Within GGA-PBEsol, BeZn3Te4 in P-43m (+3% (001) biaxial strain) is found to have a strain energy per atom of 10.20 meV atom⁻¹ and an average in-plane normal stress (+ tensile, − compressive) of 2.020 GPa. Ge3O4 in P21/c (uniaxial [001] strain of -0.75%) was studied in r2SCAN+rVV10 (remark: without LO-TO splitting), where its maximum zone-center phonon frequency (no LO-TO splitting) equals 801 cm^-1.